Within r²SCAN, CaGeIrO<sub>5</sub> in C2/c is found to have an O 2p orbital occupancy per atom of 5.0 and a centre of gravity of the occupied O 2p states with respect to the top of the valence band of -4.37 eV. Within r²SCAN, La<sub>2</sub>Pt<sub>4</sub>Sn<sub>3</sub>Sb in P-4m2 is found to have a La 5d orbital occupancy per atom of 2.1, a band center ε_5d − E<sub>F</sub> of occupied La states of -2.51 eV, a La 4f orbital occupancy per atom of 0.2, a band center ε_4f − E<sub>F</sub> of occupied La states of -1.86 eV, a Pt 5d orbital occupancy per atom of 9.1 and a band center ε_5d − E<sub>F</sub> of occupied Pt states of -3.62 eV. Within r²SCAN, gamma''-NbNi<sub>3</sub> is found to have a Nb 4d orbital occupancy per atom of 4.4, a band center ε_4d − E<sub>F</sub> of occupied Nb states of -3.38 eV, a Ni 3d orbital occupancy per atom of 8.8 and a band center ε_3d − E<sub>F</sub> of occupied Ni states of -2.25 eV. Within r²SCAN, LaMg<sub>2</sub>Ag<sub>2</sub>Sn<sub>2</sub> in R-3m is found to have a La 5d orbital occupancy per atom of 2.3, a band center ε_5d − E<sub>F</sub> of occupied La states of -2.13 eV, a La 4f orbital occupancy per atom of 0.1, a band center ε_4f − E<sub>F</sub> of occupied La states of -1.37 eV, an Ag 4d orbital occupancy per atom of 9.8 and a band center ε_4d − E<sub>F</sub> of occupied Ag states of -5.44 eV. CaLa<sub>2</sub>Cu<sub>2</sub>O<sub>7</sub> in I4/mmm was studied in r²SCAN, where its La 5d orbital occupancy per atom equals 1.2, its centre of gravity of the occupied La 5d states with respect to the top of the valence band equals -3.16 eV, its La 4f orbital occupancy per atom equals 0.2, its centre of gravity of the occupied La 4f states with respect to the top of the valence band equals -2.32 eV, its Cu 3d orbital occupancy per atom equals 8.9 and its centre of gravity of the occupied Cu 3d states with respect to the top of the valence band equals -3.78 eV. Within r²SCAN+rVV10, ammonium tetrafluoroaluminate in P4<sub>2</sub>/mbc is found to have a N 2p orbital occupancy per atom of 4.2, a centre of gravity of the occupied N 2p states with respect to the top of the valence band of -5.27 eV, a H 1s orbital occupancy per atom of 0.5, a centre of gravity of the occupied H 1s states with respect to the top of the valence band of -5.35 eV, an Al 3p orbital occupancy per atom of 0.5 and a centre of gravity of the occupied Al 3p states with respect to the top of the valence band of -3.46 eV. Within r²SCAN+U, Rb<sub>2</sub>CaNiF<sub>6</sub> in Fm-3m is found to have a Rb 4p orbital occupancy per atom of 6.0, a centre of gravity of the occupied Rb 4p states with respect to the top of the valence band of -8.02 eV, a Ni 3d orbital occupancy per atom of 8.1, a centre of gravity of the occupied Ni 3d states with respect to the top of the valence band of -1.34 eV, a F 2p orbital occupancy per atom of 5.8 and a centre of gravity of the occupied F 2p states with respect to the top of the valence band of -2.31 eV. C4H9FNO3P in P212121 was studied in r²SCAN+rVV10, where its O 2p orbital occupancy per atom equals 4.9, its centre of gravity of the occupied O 2p states with respect to the top of the valence band equals -2.17 eV, its N 2p orbital occupancy per atom equals 4.0, its centre of gravity of the occupied N 2p states with respect to the top of the valence band equals -6.30 eV, its F 2p orbital occupancy per atom equals 5.3 and its centre of gravity of the occupied F 2p states with respect to the top of the valence band equals -4.21 eV. HfPt<sub>3</sub>Al in C2/m was studied in r²SCAN, where its Hf 5d orbital occupancy per atom equals 2.9, its band center ε_5d − E<sub>F</sub> of occupied Hf states equals -3.69 eV, its Pt 5d orbital occupancy per atom equals 9.0, its band center ε_5d − E<sub>F</sub> of occupied Pt states equals -3.70 eV, its Al 3p orbital occupancy per atom equals 2.3 and its band center ε_3p − E<sub>F</sub> of occupied Al states equals -4.07 eV. Within r²SCAN+rVV10, C<sub>14</sub>H<sub>16</sub>B<sub>2</sub>FeO<sub>4</sub> in C2/m is found to have a C 2p orbital occupancy per atom of 2.9, a centre of gravity of the occupied C 2p states with respect to the top of the valence band of -5.46 eV, an O 2p orbital occupancy per atom of 4.6 and a centre of gravity of the occupied O 2p states with respect to the top of the valence band of -5.07 eV. MgHgPtO<sub>4</sub> in Imma was studied in r²SCAN, where its Hg 5d orbital occupancy per atom equals 9.9, its centre of gravity of the occupied Hg 5d states with respect to the top of the valence band equals -5.51 eV, its Pt 5d orbital occupancy per atom equals 7.7, its centre of gravity of the occupied Pt 5d states with respect to the top of the valence band equals -3.58 eV, its O 2p orbital occupancy per atom equals 5.1 and its centre of gravity of the occupied O 2p states with respect to the top of the valence band equals -3.49 eV. Within r²SCAN+rVV10, Y<sub>2</sub>P in R-3m is found to have an Y 4d orbital occupancy per atom of 2.0, a band center ε_4d − E<sub>F</sub> of occupied Y states of -1.88 eV, a P 3p orbital occupancy per atom of 3.9 and a band center ε_3p − E<sub>F</sub> of occupied P states of -3.17 eV. Within r²SCAN, Pd<sub>5</sub>InS in P4/mmm is found to have a S 3p orbital occupancy per atom of 4.4 and a band center ε_3p − E<sub>F</sub> of occupied S states of -6.03 eV. La<sub>4</sub>RhPd in P4/mcc was studied in r²SCAN, where its Pd 4d orbital occupancy per atom equals 9.2 and its band center ε_4d − E<sub>F</sub> of occupied Pd states equals -3.34 eV. Within r²SCAN, IrPtZnAl in P4mm is found to have an Al 3p orbital occupancy per atom of 2.3 and a band center ε_3p − E<sub>F</sub> of occupied Al states of -5.27 eV. Within r²SCAN, Nb4Ga2N in Pbam is found to have a Nb 4d orbital occupancy per atom of 4.0, a band center ε_4d − E<sub>F</sub> of occupied Nb states of -2.25 eV, a Ga 4s orbital occupancy per atom of 1.1, a band center ε_4s − E<sub>F</sub> of occupied Ga states of -6.58 eV, a Ga 4p orbital occupancy per atom of 2.2 and a band center ε_4p − E<sub>F</sub> of occupied Ga states of -2.65 eV.